How well do first-principles methods describe orthorhombic-II ZrO2?

Bulk modulus
- calculated, DFT-PBE: 208 GPa
- calculated, AFQMC on the volume (with the RPA's size correction and r2SCAN's curve): 235 GPa
- calculated, DFT-PBEsol: 247 GPa
- calculated, the RPA on the bulk modulus (on r2SCAN's orbitals): 255 GPa
- calculated, DFT-r2SCAN: 240 GPa
- lab: 316 GPa (OII)
- lab: 332 GPa (cotunnite)